At the r²SCAN+rVV10 level, N2O adsorbed on Si0.5Ge0.5(100), with OH on each dimer's Si and H on its Ge, on alternate sides of the row (coverage 0.82 per nm², intact) (remark: not checked against measurements; one random arrangement of the alloy; at best metastable, as a reacted form is lower in r2SCAN+rVV10) shows an adsorption energy (negative if bound) of -0.29 eV.
According to ωB97M-V//r²SCAN+rVV10, EtOH adsorbed on bare rutile TiO2(110) (associative (non-dissociative) adsorption at 0.87 nm⁻²) (remark: depends on the slab's thickness) has an adsorption energy (negative if bound) of -1.50 eV.
At the r²SCAN+rVV10 level, SiMe3(NHSiMe3) adsorbed on Si(100)-(2×1), with one Cl on each dimer atom (associative (non-dissociative) adsorption at 0.85 nm⁻²) (remark: not checked against measurements) shows an adsorption energy (negative if bound) of -0.49 eV.
According to optB88-vdW//rev-vdW-DF2, C6H6* on O-precovered Mo(110), 8.0 O nm⁻² (A = 1.12 nm²) (remark: the same calculation in rev-vdW-DF2 missed its lab check on clean surfaces; the layer rearranges into a higher form than its reference, and a lower one may exist) has an adsorption energy (negative if bound) of -1.55 eV and a change in adsorption energy from the clean surface (positive if weaker) of 0.78 eV.